DFT (LDA) predicts that Mo3ReS4Se4 in Pm, No. 6 has a density of states within about 0.4 eV of the Fermi level of 0.247 states/eV per atom. DFT-PBE gives potassium tetrafluoroargentate(II) in Cmmm, No. 65 (remark: doubtful) a density of states within about 0.4 eV of the Fermi level of 0.475 states/eV per atom. r2SCAN+D4 gives In2PI in P3m1, No. 156 a density of states within about 0.4 eV of the Fermi level of 0.168 states/eV per atom. DFT-PBE predicts that Ta2MoCo9 in R3m, No. 160 ((0001) biaxial strain, ε∥ = +1.6%, ε⊥ = 0) has a density of states within about 0.4 eV of the Fermi level of 1.000 states/eV per atom. DFT-PBEsol gives TiVO4 in Pnc2, No. 30 (under uniaxial strain of -1% in the [001] direction) a density of states within about 0.4 eV of the Fermi level of 0.419 states/eV per atom, a spin polarisation near the Fermi level of 91.47 %, a largest spin moment on one atom of 0.937 μB, an energy relative to the unstrained cell of 0.796 meV/atom and a uniaxial stress, positive in tension of -2.393 GPa. DFT-PBEsol gives ZrSi in Pnma (on the lattice of IrSi) a density of states within about 0.4 eV of the Fermi level of 0.757 states/eV per atom. SCAN predicts that TaNb3V2N6 in P3m1, No. 156 (biaxially strained by -0.75% in the (0001) plane) has a density of states within about 0.4 eV of the Fermi level of 0.136 states/eV per atom. DFT (LDA) predicts that InB5N5Sb in P3m1, No. 156 has a density of states within about 0.4 eV of the Fermi level of 0.194 states/eV per atom. DFT-PBEsol gives Mg4Ir10CoNiB4 in P4/m, No. 83 a density of states within about 0.4 eV of the Fermi level of 0.606 states/eV per atom, a spin polarisation near the Fermi level of -13.49 % and a largest spin moment on one atom of 1.783 μB. PBE+rVV10L gives W3TaS7Se in P3m1 a density of states within about 0.4 eV of the Fermi level of 0.181 states/eV per atom. PBE+D3(BJ) predicts that WTi3S3Se5 in Pm, No. 6 (biaxially strained by +2.25% in the (001) plane) has a density of states within about 0.4 eV of the Fermi level of 0.553 states/eV per atom, an energy relative to the unstrained cell of 10.21 meV/atom and a mean in-plane stress, positive in tension of 3.861 GPa. DFT (LDA) predicts that La3Pt2 in R-3, No. 148 has a density of states within about 0.4 eV of the Fermi level of 0.994 states/eV per atom. LDA (VWN) gives TaNb3S4Se4 in P3m1, No. 156 (remark: doubtful) a density of states within about 0.4 eV of the Fermi level of 0.693 states/eV per atom. DFT-PBE gives ZrTa2Nb3N6 in C2/m (at 12 GPa) a density of states within about 0.4 eV of the Fermi level of 0.413 states/eV per atom. DFT-PBE predicts that Co6ZrSiGe5 in P-6m2, No. 187 has a density of states within about 0.4 eV of the Fermi level of 0.703 states/eV per atom. r2SCAN+rVV10 predicts that TaW2N3 in C2/m, No. 12 (external pressure of 7.5 GPa) has a density of states within about 0.4 eV of the Fermi level of 0.488 states/eV per atom. DFT-PBEsol gives Ba4As3 in I-43d, No. 220 (under uniaxial strain of -1.5% in the [001] direction) a density of states within about 0.4 eV of the Fermi level of 0.654 states/eV per atom, an energy relative to the unstrained cell of 1.516 meV/atom and a uniaxial stress, positive in tension of -0.886 GPa. DFT-PBEsol gives HfZr4V2N7 in Cm, No. 8 (biaxially strained by -2% in the (001) plane) a density of states within about 0.4 eV of the Fermi level of 0.397 states/eV per atom, an energy relative to the unstrained cell of 16.35 meV/atom and a mean in-plane stress, positive in tension of -12.19 GPa. DFT-PBE gives Al6N5As in Cm, No. 8 a density of states within about 0.4 eV of the Fermi level of 0.021 states/eV per atom. LDA (VWN) gives Mo3AlC2 MAX phase a density of states within about 0.4 eV of the Fermi level of 0.732 states/eV per atom. vdW-DF-cx gives VMo4Si10 in I4/mmm, No. 139 a density of states within about 0.4 eV of the Fermi level of 0.201 states/eV per atom. SCAN gives SbVSe4 in P-6m2 (spins alternating (10-10) planes) a density of states within about 0.4 eV of the Fermi level of 0.504 states/eV per atom and a largest spin moment on one atom of 0.871 μB. revTPSS predicts that HfZr2TiSe8 in R3m, No. 160 has a density of states within about 0.4 eV of the Fermi level of 0.390 states/eV per atom. DFT-PBE predicts that Mo6PbS8 in R-3 (remark: doubtful) has a density of states within about 0.4 eV of the Fermi level of 0.495 states/eV per atom. DFT-PBEsol gives Ti5Co11 in P4mm (+0.8% biaxial strain in the (100) plane) a density of states within about 0.4 eV of the Fermi level of 1.153 states/eV per atom, a spin polarisation near the Fermi level of -33.18 %, a largest spin moment on one atom of 1.110 μB, an energy relative to the unstrained cell of 0.803 meV/atom and a mean in-plane stress, positive in tension of 1.698 GPa. r2SCAN+rVV10 gives Mo5Ge3 in I4/mcm (remark: doubtful: the average over energy may be far from the value at the Fermi level itself, and can even change the other way) a density of states within about 0.4 eV of the Fermi level of 0.626 states/eV per atom. DFT (LDA) predicts that NbRu2IrO8 in Cmm2, No. 35 has a density of states within about 0.4 eV of the Fermi level of 0.477 states/eV per atom. DFT (r2SCAN) predicts that TiTa5C6 in P-3m1, No. 164 has a density of states within about 0.4 eV of the Fermi level of 0.297 states/eV per atom. DFT (r2SCAN) gives Ca3FeN3 in P6_3/m, No. 176 (biaxially strained by +1% in the (0001) plane) a density of states within about 0.4 eV of the Fermi level of 0.221 states/eV per atom and a largest spin moment on one atom of 2.065 μB. DFT (r2SCAN) predicts that Ba2YZn4O8 in Cmmm, No. 65 (remark: doubtful: the average over energy may be far from the value at the Fermi level itself, and can even change the other way) has a density of states within about 0.4 eV of the Fermi level of 0.206 states/eV per atom. DFT-PBE gives Mo4Cr4CN7 in P3m1, No. 156 (biaxially strained by -2% in the (0001) plane) (remark: doubtful) a density of states within about 0.4 eV of the Fermi level of 0.536 states/eV per atom, an energy relative to the unstrained cell of 16.25 meV/atom and a mean in-plane stress, positive in tension of -14.75 GPa. DFT-PBEsol predicts that Ag9InAuBi in P3m1, No. 156 (remark: doubtful) has a density of states within about 0.4 eV of the Fermi level of 0.271 states/eV per atom.